DFT results

strained cells' levels (r2SCAN, without spin-orbit coupling) gives cubic NaScS2 (space group Fd-3m, #227) (temperature: 300, bands: hse06, carriers: holes, doping: 19) a deformation potential E_def of the valence band of 1.2 eV.

strained cells' levels (r2SCAN, without spin-orbit coupling) gives tetragonal Zn5TeSe4 (space group I-4m2, #119) (temperature: 300, bands: hse06, carriers: holes, doping: 19) a deformation potential E_def of the valence band of 2.9 eV.